{"compound": "Y4CuZn", "space_group": "P4/mmm, No. 123", "system": "fixed Y4AgZn cell", "method": "vdW-DF-C09", "N(E) within ~0.2 eV of EF [states/eV per atom]": 1.388}
{"compound": "SrAg6Sn2", "space_group": "P4/mmm", "method": "SCAN+rVV10", "N(E) within ~0.2 eV of EF [states/eV per atom]": 0.277}
{"compound": "W2SnS6", "space_group": "P3m1, No. 156", "method": "rev-vdW-DF2", "N(E) within ~0.2 eV of EF [states/eV per atom]": 0.085}
{"compound": "anti-NiAs-type niobium nitride", "system": "sheared by +3.38% between the [0001] and [1-100] axes", "method": "r2SCAN", "N(E) within ~0.2 eV of EF [states/eV per atom]": 0.182, "mean magnitude of the group velocity on the Fermi surface [10⁵ m/s]": 4.550, "strain-induced change in total energy [meV per atom]": 7.908, "shearing stress [GPa]": 7.035}